{"compound": "As vacancy near the interface of Al0.25Ga0.75As strained in-plane to the GaAs(001) lattice", "system": "3.5 Å into the GaAs from interface 1, at a site bonded to 4 Ga", "method": "hybrid DFT (HSE06)", "remark": "one site in one model; a metastable level; this method missed its lab check", "energy of the +3/+2 transition level relative to the valence-band edge of GaAs [eV]": 0.09, "distance below the GaAs CBM of the Fermi level at which charge states +3 and +2 have equal formation energy [eV]": 1.16, "energy of the +3/+2 transition level relative to the valence-band edge of Al0.25Ga0.75As [eV]": 0.23, "distance below the Al0.25Ga0.75As CBM of the Fermi level at which charge states +3 and +2 have equal formation energy [eV]": 1.34, "energy of the +1/0 transition level relative to the valence-band edge of GaAs [eV]": 0.75, "distance below the GaAs CBM of the Fermi level at which charge states +1 and 0 have equal formation energy [eV]": 0.50}
{"compound": "Ga on As's site near the interface of Al2O3 on As-terminated GaAs(001)", "system": "9.4 Å into the GaAs from interface 2, the lower As-terminated (001) face of GaAs against Al2O3, at a site bonded to 4 Ga", "method": "TASK", "remark": "one site in one model; one charge is only metastable; not converged with the cell's size; the same calculation in HSE06 missed its lab check", "energy of the +2/+1 transition level relative to the valence-band edge of GaAs [eV]": -0.44, "energy of the +1/0 transition level relative to the valence-band edge of GaAs [eV]": -0.14}